Computed values

Formula  Space group  System  Method  Result
mercuric telluride  P3221  point defect Hg_Te  the study of a defect in DD-RSH-CAM (with r²SCAN+rVV10's lattice and size correction)  DD-RSH-CAM acceptor transition level of the defect relative to the valence band maximum 0.70 eV; depth of the deepest CTL from the closest band edge (DD-RSH-CAM functional) 0.15 eV
Cd3TeS2  Fdd2  interstitial H  the study of a defect in DD-RSH-CAM (with r²SCAN+rVV10's lattice and size correction)  DD-RSH-CAM acceptor transition level of the defect relative to the valence band maximum 1.84 eV; depth of the deepest CTL from the closest band edge (DD-RSH-CAM functional) 0.26 eV; depth of the hydrogen interstitial donor level below the conduction band edge, from DD-RSH-CAM 0.26 eV; E_f(H_i⁺) at the VBM (DD-RSH-CAM, relative to H2 gas) 0.22 eV
anti-K2NiF4-type Bi2Ca4O  -  point defect S_i  the study of a defect in DD-RSH-CAM (with r²SCAN+rVV10's lattice and size correction)  DD-RSH-CAM acceptor transition level of the defect relative to the valence band maximum 1.26 eV; depth of the deepest CTL from the closest band edge (DD-RSH-CAM functional) 0.28 eV
BiAlS3  Ama2  interstitial H  the study of a defect in DD-RSH-CAM (with r²SCAN+rVV10's lattice and size correction)  DD-RSH-CAM acceptor transition level of the defect relative to the valence band maximum 1.98 eV; depth of the deepest CTL from the closest band edge (DD-RSH-CAM functional) 1.04 eV; depth of the hydrogen interstitial donor level below the conduction band edge, from DD-RSH-CAM 1.04 eV; E_f(H_i⁺) at the VBM (DD-RSH-CAM, relative to H2 gas) -0.50 eV
CdSiAsP  I212121  point defect H_i  the study of a defect in DD-RSH-CAM (with r²SCAN+rVV10's lattice and size correction)  DD-RSH-CAM acceptor transition level of the defect relative to the valence band maximum 1.32 eV; depth of the deepest CTL from the closest band edge (DD-RSH-CAM functional) 0.55 eV; depth of the hydrogen interstitial donor level below the conduction band edge, from DD-RSH-CAM 0.55 eV; E_f(H_i⁺) at the VBM (DD-RSH-CAM, relative to H2 gas) 0.48 eV
NbAcO4  I41/a  point defect V_O  the study of a defect in DD-RSH-CAM (with r²SCAN's lattice and size correction)  DD-RSH-CAM acceptor transition level of the defect relative to the valence band maximum 6.15 eV; depth of the deepest CTL from the closest band edge (DD-RSH-CAM functional) 3.80 eV; anion vacancy donor level below the conduction band minimum (DD-RSH-CAM) 2.84 eV
CuAu-ordered AlInAs2  P-4m2  point defect Ag_Al  the study of a defect in DD-RSH-CAM (in r²SCAN+rVV10's lattice)  DD-RSH-CAM acceptor transition level of the defect relative to the valence band maximum 0.47 eV; depth of the deepest CTL from the closest band edge (DD-RSH-CAM functional) 0.78 eV
β-GaSe  P63/mmc  P on Se's site  the study of a defect in DD-RSH-CAM (with r²SCAN+rVV10's lattice and size correction)  DD-RSH-CAM acceptor transition level of the defect relative to the valence band maximum 0.52 eV; depth of the deepest CTL from the closest band edge (DD-RSH-CAM functional) 0.52 eV